First-principles data

formula, space group, system, theory, remark, result
NaHgSe, C2/m, -, DFT-LDA, -, reciprocal of the direction-averaged inverse hole effective mass 0.569 m_e
Ga3Al2N2P3, #119, -, r2SCAN meta-GGA, -, reciprocal of the direction-averaged inverse hole effective mass 0.279 m_e
Li4S3OH4, #6, -, DFT (PBEsol), -, reciprocal of the direction-averaged inverse hole effective mass 0.867 m_e; ω_max(Γ) of the simulation cell 3589 cm-1
scandium gallium fluoride (Sc2GaF9), #164, -, GLLB-SC, doubtful, reciprocal of the direction-averaged inverse hole effective mass 1.279 m_e
HfNAt, Pmmn, "sheet, 1 layer", rev-vdW-DF2, -, reciprocal of the direction-averaged inverse hole effective mass 0.508 m_e
cesium rhodium oxide (Cs4RhO4), #12, -, DFT (PBEsol), doubtful, reciprocal of the direction-averaged inverse hole effective mass 2.388 m_e
cesium cadmium indium phosphide (CsCdInP2), #12, -, r2SCAN meta-GGA, -, reciprocal of the direction-averaged inverse hole effective mass 0.790 m_e
indium rhodium bromide (InRhBr6), #5, "two-dimensional crystal, 2 monolayers", rev-vdW-DF2, doubtful, reciprocal of the direction-averaged inverse hole effective mass 2.769 m_e
K2PdF3Br, Amm2, -, DFT (PBEsol), doubtful, reciprocal of the direction-averaged inverse hole effective mass 1.667 m_e
Hf2ZrS4Se2, #5, "two-dimensional crystal, 2 monolayers", rVV10, -, reciprocal of the direction-averaged inverse hole effective mass 0.257 m_e
InGa5PAs5, #8, -, DFT (PBEsol), -, reciprocal of the direction-averaged inverse hole effective mass 0.069 m_e
Zn4Sn3SiP8, C2, -, r2SCAN meta-GGA, -, reciprocal of the direction-averaged inverse hole effective mass 0.230 m_e; mixing energy relative to ZnSnP2 and ZnSiP2 in the I-42d structure 14.19 meV per atom
Ga6Te2Se3S, #8, "two-dimensional crystal, 1 layer thick", r2SCAN+D3(BJ), -, reciprocal of the direction-averaged inverse hole effective mass 0.502 m_e
Ga4NbVP2O16, #82, -, HSE06 hybrid DFT, doubtful, reciprocal of the direction-averaged inverse hole effective mass 8.548 m_e
silver chromium thiophosphate, #13, "two-dimensional crystal, 1 layer thick", r2SCAN+rVV10, not the ground state; doubtful, reciprocal of the direction-averaged inverse hole effective mass 2.718 m_e
sodium actinium lead sulfide (NaAcPb2S4), #119, -, r2SCAN meta-GGA, -, reciprocal of the direction-averaged inverse hole effective mass 0.333 m_e
LiBa3SrB3N6, #166, -, DFT (PBEsol), -, reciprocal of the direction-averaged inverse hole effective mass 0.765 m_e
In3Al3Se2Te4, #8, -, r2SCAN+D3(BJ), -, reciprocal of the direction-averaged inverse hole effective mass 0.718 m_e
MgZnCd4S2Se4, #8, -, DFT (PBEsol), -, reciprocal of the direction-averaged inverse hole effective mass 0.281 m_e; mixing energy relative to MgZn5S2Se4 and MgCd5S2Se4 in the Cm structure 4.005 meV per atom
silver tungsten selenide (Ag2WSe4), #121, "two-dimensional crystal, 2 monolayers", r2SCAN+rVV10, -, reciprocal of the direction-averaged inverse hole effective mass 0.546 m_e
KRbTiBrCl5, #44, -, DFT (PBEsol), doubtful, reciprocal of the direction-averaged inverse hole effective mass 1.121 m_e
Ca2SCl2, #164, -, rVV10, doubtful, reciprocal of the direction-averaged inverse hole effective mass 0.979 m_e
ZnCd5S2SeTe3, #8, -, DFT (PBEsol), -, reciprocal of the direction-averaged inverse hole effective mass 0.136 m_e; mixing energy relative to Cd6S2SeTe3 and Zn6S2SeTe3 in the Cm structure 7.465 meV per atom
AgAl3AsPTe2, I212121, -, DFT (PBEsol), -, reciprocal of the direction-averaged inverse hole effective mass 0.623 m_e; mixing energy relative to AgAl3As2Te2 and AgAl3P2Te2 in the P-4m2 structure 0.501 meV per atom
niobium vanadium oxide (NbVO5), #129, -, r2SCAN meta-GGA, doubtful, reciprocal of the direction-averaged inverse hole effective mass 2.026 m_e
RaPo3, P4/mbm, -, DFT (PBEsol), -, reciprocal of the direction-averaged inverse hole effective mass 0.345 m_e; Voigt–Reuss–Hill shear modulus 19.26 GPa; Young's modulus (Voigt–Reuss–Hill average) 48.13 GPa; C11 42.11 GPa; C12 25.04 GPa
SnPt2Se6, P-31m, -, r2SCAN+D3(BJ), -, reciprocal of the direction-averaged inverse hole effective mass 0.557 m_e
BeAg2SiTeSe3, #1, -, DFT (PBEsol), -, reciprocal of the direction-averaged inverse hole effective mass 0.267 m_e; Voigt–Reuss–Hill shear modulus 19.91 GPa; Young's modulus (Voigt–Reuss–Hill average) 53.86 GPa; ω_max(Γ) of the simulation cell 472.1 cm-1; median of the energy distribution of optical transitions 4.257 eV; mixing energy relative to BeAg2SiTe4 and BeAg2SiSe4 in the I-4 structure 9.716 meV per atom
YScCu2O2TeSe, Imm2, -, DFT (PBEsol), doubtful, reciprocal of the direction-averaged inverse hole effective mass 0.471 m_e
GeSSe, #14, -, rev-vdW-DF2, -, reciprocal of the direction-averaged inverse hole effective mass 0.525 m_e
cadmium mercury zinc telluride (CdHgZn2Te4), #8, -, r2SCAN+D3(BJ)-ATM, -, reciprocal of the direction-averaged inverse hole effective mass 0.208 m_e
Hf4ZrS5Se5, #8, -, r2SCAN+D3(BJ), -, reciprocal of the direction-averaged inverse hole effective mass 0.324 m_e